Computed values

We ran rev-vdW-DF2 on one In atom on free-standing pristine monolayer 1H-TaS2 (remark: the same calculation in r2SCAN+rVV10 missed its lab check) and found that its adsorption energy at the most stable site, relative to the isolated atom (positive = bound) is 3.19 eV, its saddle-point energy for permeation relative to the free atom is 2.40 eV, its most favourable site energy per In atom relative to bulk In is -0.76 eV and its transition-state energy for passing through the sheet, relative to bulk In is 4.82 eV. We ran DFT (r2SCAN) on the Ru-C pair (Ru on Cu's site and interstitial C) in Cu (Fm-3m) (108-site supercell, 4.08 Å apart, sharing 1 host neighbour, C beside 6 Cu) (remark: not checked against measurements; may not be converged with the k-mesh) and found that its binding energy of the complex (positive if association is favoured) is 0.022 eV. We ran RPBE on rescaled r²SCAN geometries on the N-N pair (interstitial N) in Ir (Fm-3m) (108-site supercell, 3.26 Å apart, sharing no host neighbours, each N beside 4 Ir) (remark: not checked against measurements; the interaction reaches far, so further shells and periodic images may matter) and found that its binding energy of the complex (positive if association is favoured) is 0.308 eV. When one Bi atom on free-standing monolayer h-BN with a single B vacancy is calculated with rev-vdW-DF2 on r²SCAN+rVV10 geometries (remark: the same calculation in r2SCAN+rVV10 missed its lab check), the adsorption energy at the most stable site, relative to the isolated atom (positive = bound) is 7.54 eV and the lowest-energy-site energy with respect to an adatom on the pristine monolayer is -7.36 eV.